First-principles data

compound; system; functional; remark; result
α-cristobalite SiO2(101) with 4.9 single silanols per nm²; "Si atom (in C4H15HfN2O3Si; bonded to H, O and 2 N) of the adsorbed product of the step Hf-O-H* + SiH(NMe2)3 → Hf-O-SiH(NMe2)2* + HNMe2 (earlier: HfCl4 binds at O-H and loses Cl as HCl, then H2O replaces the grafted group's Cl with OH, releasing HCl (three times)), coverage 0.61 per nm²"; PBEsol ΔSCF on r2SCAN+rVV10 geometries; "its lab check passed, but had no case like this; the product may have lower forms"; "Si 2p3/2 core ionization energy (relative to the vacuum level of the surface with no adsorbate, calibrated using one experimental peak) 107.03 eV; silicon 2p3/2 core-electron binding energy shift (ΔCEBE) from the same level in the substrate -1.37 eV"
clean Si-Co-Si trilayer-terminated CoSi2(111); "surface Si atom (bonded to 3 Co and 3 Si, and to Br of the adsorbate; level with the adsorbate-free surface's top heavy atom; one of 2 alike) beside reacted Br2 (split into 2 × Br (on Co and Si)), adsorbate coverage of 0.91 per nm²"; RPBE ΔSCF on r2SCAN+rVV10 geometries; "its lab check passed, but had no case like this; other products may be lower"; "Si 2p3/2 core-level binding energy relative to EF (calibrated against one experimental peak) 99.43 eV; silicon 2p3/2 core-electron binding energy shift (ΔCEBE) from the same level in the substrate -0.07 eV"